compound & symmetry & system & functional & remark & result \\
\hline
SiHCl3 adsorbed on fluorinated bixbyite In2O3(111) with 3.4 bridging F per nm² & - & coverage 0.56 per nm², reacted: split into SiCl3 (on O) and H (on F and O), 1 Si-H bond opened & RPBE-D3//r2SCAN+rVV10 & not checked against measurements; electrons probably enter the slab's conduction band, so it's sensitive to the cell and method; other products may be lower & reactive chemisorption energy, gas-phase reference (negative = exothermic) -1.67 eV \\
Sn substituting for Al at the (112)[1-10] symmetric tilt grain boundary in θ-CuAl2 & - & 1.21 solute atoms per nm² & PBEsol + Landauer transport & the same calculation in r2SCAN missed its lab check on pure metals' clean boundaries; may include another fault beside the boundary; a lower structure may exist; may not be converged & added area-specific resistance vs. the undoped boundary 0.014 fΩ m²; resistance-area product 0.530 fΩ m²; ⟨R⟩, average electron reflection probability 35.3 %; specific Landauer conductance (per unit area) 0.6656 ×10¹⁵ S/m² \\
a-Al2O3 on a-InGaZn4O7 & - & O atom (bonded to 2 Al at 1.84 to 1.85 Å and 1 In at 2.13 Å; 3.7 Å from the defect's centre; 1.6 Å into the amorphous Al2O3 from the interface) at an O vacancy with added 2 H (charge +4; 0.3 Å into the amorphous InGaZn4O7 from the interface) in a stack & HSE06 ΔSCF & atoms' shifts narrowly missed their lab check; one small model of the interface; includes a wider rearrangement of the stack; an unsure alignment; atoms move off their sites; the passivant doesn't stay bonded at the defect & O 1s BE shift (reference: mean peak position inside the amorphous Al2O3, defect absent) 0.74 eV \\
amorphous HfO2 surface model (OH coverage = 6.7 nm⁻²) & - & band of the bend of OH bonded to two Hf (the 3rd highest in wavenumber of 7 such; one mode per cell) at the reacting site after the step O-HfCl3* + H2O → O-HfCl2(OH)* + HCl (earlier: HfCl4 binds at O-H and loses Cl as HCl), 1.2 nm² surface cell & r2SCAN+rVV10 & such values missed their lab check in r2SCAN+rVV10; one small patch, and a learned potential made the glass; the product may have lower forms & harmonic vibrational wavenumber ν̃ 876 cm^-1; harmonic band position after H → D exchange 658 cm^-1 \\
cubic InP & #216 & Ni_i, q = +1, 1 unpaired spin, defect density 1e20 cm⁻³, without phonon-carrier scattering & r2SCAN + T-matrix and Boltzmann transport & this method missed its lab check on dopants that give free carriers; the defect's scattering is probably a little low; leaves out scattering by the defect's spin or reorientation & mean phonon-defect scattering rate τ⁻¹ at a frequency of 0.5 THz 0.040 ns⁻¹; mean phonon-defect scattering rate τ⁻¹ at a frequency of 1 THz 1.4 ns⁻¹; mean phonon-defect scattering rate τ⁻¹ at a frequency of 1.5 THz 31 ns⁻¹; mean phonon-defect scattering rate τ⁻¹ at a frequency of 2 THz 55 ns⁻¹; mean phonon-defect scattering rate τ⁻¹ at a frequency of 3 THz 49 ns⁻¹ \\
2H-AlN & - & (Mg_Al–Zr_Al) defect complex, charge -1, spin 1/2, about Cs symmetry, nucleus: Mg with 4 N at 2.00 to 2.07 Å, part of the defect, 2.94 Å from the atom with the most spin & hybrid DFT (HSE06) & the isotropic part lacks core polarization & ²⁵Mg HFC principal component Aii (smallest in magnitude) 0.04 MHz; principal value of A(²⁵Mg) with the second-largest magnitude -0.20 MHz; magnesium-25 hyperfine interaction along the principal axis of strongest coupling 0.45 MHz \\
α-Al2O3 & #167 & (F_O–Y_Al) defect complex, q = -1 & DFT (r2SCAN) & - & Bader charge on a single O atom at 3.4 Å from the defect centre -1.64 e \\
bare Ta(110) following oxygen adsorption, 9.8 × 10¹⁴ cm⁻² O added & - & 0.92 nm² supercell & r2SCAN+rVV10 & from a provisional projection & ⟨ICOHP⟩ of intact Ta–Ta back bonds, before modification, surface Ta sites taking up 2 added O -2.38 eV; ICOHP_avg,after of retained Ta–Ta back bonds for surface Ta coordinated by 2 added O -1.88 eV \\
bare monoclinic ZrO2(001) & - & etch step CF3I(g) → CF3 (on 1 O and 1 Zr) + I (on 2 Zr), with the surface's O-Zr formed (CF3I breaking its C-I bond), 1.07 nm² cell & rev-vdW-DF2//r2SCAN+rVV10 & not checked against measurements; the surface is metastable, as it has a lower form & intrinsic activation energy (relative to the adsorbed reactant) 1.59 eV; TS energy relative to separated reactants 1.03 eV; activation energy of the reverse reaction 3.27 eV; maximum energy climb along the reaction path, from any state to a later one 1.59 eV \\
the reaction RuCp2* → Ru(cyclo[CCHCHCHCH])(Cp)* + H* on Ru(10-15) precovered with 8.9 NH per nm² & - & 1.69 nm² cell & RPBE//rev-vdW-DF2 & the clean surface was searched harder than the layer; it binds differently on the clean surface & coverage-induced shift of the transition-state energy from its clean-surface value, both relative to the gas phase 2.07 eV \\
hydroxylated bixbyite Y2O3(111), with 3.1 bridging OH per nm² & - & etch step *Y + *OH + HF(g) + H2O(g) → *Y-F + H2O(g) + H2O(g) (HF turning OH into H2O, with H2O as the proton's relay), 1.94 nm² supercell & rev-vdW-DF2//r2SCAN+rVV10 & not checked against measurements; a lower path may exist & intrinsic activation energy (relative to the adsorbed reactant) 0.44 eV; TS energy relative to separated reactants -0.97 eV; reverse barrier height referenced to the adsorbed products 1.31 eV \\
an O vacancy with added N near the interface of amorphous Al2O3 on monolayer MoS2 & - & 1.5 Å into the amorphous Al2O3 from interface 1 & HSE06+D3(BJ) & one site in one model; the glass itself may hold the carrier; includes a wider rearrangement of the stack; the defect moves or rebonds away from this site; its depth differs with its charge; this method missed its lab check & (+2/+1) charge transition level above the VBM of monolayer MoS2 0.31 eV \\
the reaction N2H4* → NH2NH* + H* on Ir(111) precovered with 1.9 (Cp) per nm² & - & 1.61 nm² cell & rev-vdW-DF2 & this method missed its lab check on clean surfaces' barriers; the layer has a lower arrangement that the search missed & energy barrier for the surface reaction from the adsorbed initial state 0.80 eV; reverse activation barrier from the separately adsorbed products 1.02 eV \\
gas-phase reaction HN(CH3)2 + SiCl(OSiH3)3 → HCl + Si(OSiH3)3(N(CH3)2) & - & second reactant: a molecular model of a chloride; surface modeled: silica & ωB97M-V//ωB97X-D3(BJ) & not checked against measurements & molar Gibbs energy change on reaction at 200 °C and a pressure of 1 bar 36.8 kJ/mol; molar Gibbs energy change on reaction at 300 °C and a pressure of 1 bar 39.0 kJ/mol; molar Gibbs energy change on reaction at 400 °C and a pressure of 1 bar 41.1 kJ/mol \\
the aqueous cleavage of the In-As bond of In(OH)2(H2O)-AsH2 (a cluster model of InAs) by acid hydrolysis with H3O⁺ & - & 4 further explicit waters, etchant at 1 mol/L, hydrolysis & r2SCAN-D4/SMD//B3LYP-D4 & this method missed its lab check; the change with temperature is unreliable; the metal has fewer neighbors than in many solids, so may react far more easily than its film; the metal may hold too few waters; ωB97M-V's barriers on metals are below measured ones & log10 of the pseudo-first-order Eyring rate constant per bond in s⁻¹ at 80 °C and 1 mol/L etchant 0.6; log10 of the pseudo-first-order Eyring rate constant per bond in s⁻¹ at 160 °C and 1 mol/L etchant 2.9 \\
Ru substituting for Ti at the coincidence interface of C54 TiSi2(001) with bcc Ta(110) & - & one solute atom per 1.18 nm², matched at 6:15 surface cells, rotated by 10.7°, Ta strained by 1.6% and 0.2%, with a the shortest axis and c the longest & DFT (PBEsol) & the same calculation in r2SCAN missed its lab check; an idealized interface, with no sites tried inside the Ta; the conductor would break within itself first & free-surface minus interface segregation energy per solute atom (Rice-Wang, negative = embrittling), with the solute on the TiSi2 fracture surface 0.15 eV \\